When Na(110) on TaN-ended Ta2N(10−11) (ε-Fe2N structure) is calculated with r²SCAN+rVV10, the W_sep is 1.16 J/m2, the interfacial work of adhesion (bounded above by 2γ of the metal) is 0.53 J/m2, the contact angle (CA) is 0 degrees and the interfacial spacing d is 2.12 Å.
We ran r²SCAN with hybrid band edges on amorphous Ca0.8Si0.2O1.2 on GaN (remark: a learned potential made the glass; this method failed a lab check: barrier for electrons) and found that its conduction band discontinuity (Ca0.8Si0.2O1.2 relative to GaN) is 1.826 eV.
When a NbN(100) [Fm-3m]/VRh3(110) [Pm-3m] junction is calculated with r²SCAN+rVV10, the W_sep is 3.12 J/m2, the minimum distance across the interface d_min is 2.17 Å and the CPD is -1.34 eV.
We ran r²SCAN+rVV10 with HSE06 band edges on Cu2WS4(001) [I-42m] contacted by Ni3Si(100) [Pm-3m] (remark: this method failed a lab check: a barrier's change between two metals on one substrate) and found that its n-type Schottky barrier height is 0.95 eV and its p-type Schottky barrier height is 1.35 eV.